| Compound | Symmetry | System | Functional | Remark | Result |
|---|---|---|---|---|---|
| Cu2CdGeSe2S2 | Fmm2 | hole-type charge carriers | r2SCAN + SOC | The undoped crystal's own electrons and holes change the coefficient by 10 μV/K or more up to 10¹⁸ per cm³ at 600 K and up to 10¹⁹ at 900 K, and the second set's often at heavier doping and lower temperature too. Those values, of which some even have their sign reversed, hang on the gap, and on giving electrons and holes the same relaxation time. r2SCAN usually makes a gap too narrow. HSE06 gives these bands a gap of 1.19 eV | highest power factor over relaxation time (300 K) 16 ×10¹⁰ W/(m K² s); highest power factor over relaxation time (600 K) 49 ×10¹⁰ W/(m K² s); highest power factor over relaxation time (900 K) 76 ×10¹⁰ W/(m K² s) |
| Zn4OS3 | P-43m | electrons | r2SCAN + SOC | - | highest power factor over relaxation time (with a coefficient of at least 100 microvolt per K, 600 K) 4.9 ×10¹⁰ W/(m K² s); highest power factor over relaxation time (with a coefficient of at least 100 microvolt per K, 900 K) 9.8 ×10¹⁰ W/(m K² s) |
| Ba3CaTi2O8 | P-3m1 | hole-type charge carriers | r2SCAN + SOC | - | highest power factor over relaxation time (300 K) 23 ×10¹⁰ W/(m K² s); highest power factor over relaxation time (600 K) 27 ×10¹⁰ W/(m K² s); highest power factor over relaxation time (900 K) 27 ×10¹⁰ W/(m K² s) |
| MgHfO3 (magnesium hafnate) | R3c | conduction electrons | r2SCAN + SOC | - | highest power factor over relaxation time (300 K) 33 ×10¹⁰ W/(m K² s); highest power factor over relaxation time (600 K) 48 ×10¹⁰ W/(m K² s); highest power factor over relaxation time (900 K) 54 ×10¹⁰ W/(m K² s) |
| Ag2IF·H2O | P2_1 | hole-type charge carriers | HSE06 + SOC | - | highest power factor over relaxation time (300 K) 8.2 ×10¹⁰ W/(m K² s); highest power factor over relaxation time (600 K) 16 ×10¹⁰ W/(m K² s); highest power factor over relaxation time (900 K) 21 ×10¹⁰ W/(m K² s) |
| InI (indium(I) iodide) | Cmcm | conduction electrons | HSE06 + SOC | - | highest power factor over relaxation time (300 K) 9.7 ×10¹⁰ W/(m K² s); highest power factor over relaxation time (600 K) 36 ×10¹⁰ W/(m K² s); highest power factor over relaxation time (900 K) 68 ×10¹⁰ W/(m K² s) |
| LaAgO3 | Pbcm | holes | r2SCAN + SOC | The undoped crystal's own electrons and holes change the coefficient by 10 μV/K or more up to 10¹⁸ per cm³ at 900 K, and the second set's often at heavier doping and lower temperature too. Those values hang on the gap, and on giving electrons and holes the same relaxation time. r2SCAN usually makes a gap too narrow. HSE06 gives these bands a gap of 2.71 eV | highest power factor over relaxation time (300 K) 13 ×10¹⁰ W/(m K² s); highest power factor over relaxation time (600 K) 24 ×10¹⁰ W/(m K² s); highest power factor over relaxation time (900 K) 27 ×10¹⁰ W/(m K² s) |
| GeSe2 (germanium diselenide) | Fdd2 | hole-type charge carriers | r2SCAN + SOC | The holes are so heavy that they may hop rather than move in bands, which the calculation assumes | highest power factor over relaxation time (300 K) 7.3 ×10¹⁰ W/(m K² s); highest power factor over relaxation time (600 K) 9.4 ×10¹⁰ W/(m K² s); highest power factor over relaxation time (900 K) 11 ×10¹⁰ W/(m K² s) |